DFT results

rutile-type TiO$_2$ with 1 In and 1 Ta substituted on the Ti sublattice per 16-formula-unit cell, lowest in energy of the arrangements tried, relaxed to σ$_{ij}$ = 0, Cm space group, indexed on the ideal rutile cell with a ≤ b by PBEsol on r²SCAN+rVV10 geometries (remark: not checked against measurements; the rutile cell can't hold a distortion that may lower it) → mean Born effective charge Z*$_{aa}$ of Ta 7.35 e, mean tantalum dynamical effective charge along the b axis 7.35 e, mean Born effective charge Z*$_{cc}$ of Ta 8.63 e, mean Born effective charge Z*$_{aa}$ of O -3.03 e, mean oxygen dynamical effective charge along the b axis -3.03 e, mean Born effective charge Z*$_{cc}$ of O -3.66 e